DFT results

Compound; Case; Functional; Remark; Result
exit-channel complex of the gas-phase HfCl4 + SiH2Cl2 → Hf(SiHCl2)Cl3 + HCl silylation; S = 0; ωB97X-D3(BJ); -; "entropy minus the summed entropies of the isolated reactants, all at 1 bar and 298 K -143.3 J/(mol K); r(Hf–Cl) for the extra bond linking the two reactants 2.71 Å; Mayer bond order for the additional inter-reactant Hf-Cl bond 0.38; Hirshfeld group charge Q of the atoms originating from the first reactant -0.08 e"
the reaction HCl* → Cl* + H* on Si-terminated C54-TiSi2(111) precovered with 7.3 Cl per nm²; 1.36 nm² cell; rev-vdW-DF2; "the layer has a lower arrangement that the search missed; the surface itself rearranges; counts from the reactant's rearranged layer; the top may be too high, as its layer is in a higher form than the reactant's; may include a further rebuilding of the surface"; "Cl-H separation at the saddle point for the dissociating bond 1.42 Å; ν_imag of the transition state (magnitude, slab frozen) 109 1/cm; net QTAIM charge on the adsorbate in the transition state -0.18 e; ZPE difference between transition state and initial state -0.05 eV"
w-GaN:Sc with Sc at 41.7% of cation sites; (0001) layer under equibiaxial strain of 0%, one Ga28Sc20N48 special quasi-random cell, domain-wall-free polarity inversion through the h-BN-like layered structure; DFT (r2SCAN); -; P_sp (half the switching charge along c) 111.9 μC cm⁻²
amorphous In-Ga-Zn oxide (In:Ga:Zn = 4:2:3); "O atom (bonded to 1 In, 1 Ga and 2 Zn; 2.90 Å from the defect) at an O vacancy holding two H (charge 0; as two H on metals; the missing O was bonded to 4 In; nearest metals In at 2.1 Å, In at 2.2 Å, In at 2.6 Å, In at 2.6 Å and In at 3.3 Å)"; DFT (r2SCAN); "not checked against measurements; a learned potential made the glass; with the core hole its sign may differ"; "initial-state O 1s core-level shift (CLS) from the mean O binding energy in the defect-free film -0.04 eV; initial-state O 1s core-level binding energy shift relative to the same atom in the defect-free structure 0.12 eV"